With DFT-r2SCAN, we obtain for NbAl2 (Fm-3m) an E<sub>f</sub> of 0.5 eV/atom.
With DFT (LDA), we obtain for Ge<sub>2</sub>BiGaSe<sub>5</sub> (No. 156) an E<sub>f</sub> of -0.3 eV/atom.
Calculations on CaGeS<sub>2</sub> (No. 166) with DFT-PBEsol yield an E<sub>f</sub> of -1.2 eV/atom.
Calculations on Ag<sub>2</sub>AuSn (No. 216) with LAK yield an E<sub>f</sub> of 0.0 eV/atom.
Calculations on Ti4C3 (R-3m) with RPBE (remark: doubtful: it includes the strain energy of another functional's geometry) yield an E<sub>f</sub> of -0.6 eV/atom.
With DFT-PBEsol, we obtain for AuAg<sub>2</sub>In<sub>3</sub> (No. 42) an E<sub>f</sub> of 0.0 eV/atom.
With DFT (LDA), we obtain for ScAl<sub>5</sub>N<sub>6</sub> (No. 155) (remark: doubtful: it includes the strain energy of another functional's geometry) an E<sub>f</sub> of -1.7 eV/atom.
With DFT (LDA), we obtain for Sc<sub>4</sub>N<sub>3</sub>F<sub>3</sub> (No. 5) an E<sub>f</sub> of -2.8 eV/atom.
Calculations on MgZn<sub>2</sub>Se<sub>3</sub> (No. 156) with MACE-MPA-0 (machine-learned potential) yield an E<sub>f</sub> of -0.9 eV/atom.
Calculations on Ga8Te3Se2S3 (P4mm) with DFT-PBE yield an E<sub>f</sub> of -0.1 eV/atom.
Calculations on ordered SnMoS<sub>1.5</sub>Te<sub>2.5</sub> (No. 6) with PBE+D3(BJ) yield an E<sub>f</sub> of -0.3 eV/atom.
Calculations on Hf<sub>2</sub>WTiO<sub>8</sub> (No. 12) with DFT-PBE yield an E<sub>f</sub> of -2.9 eV/atom.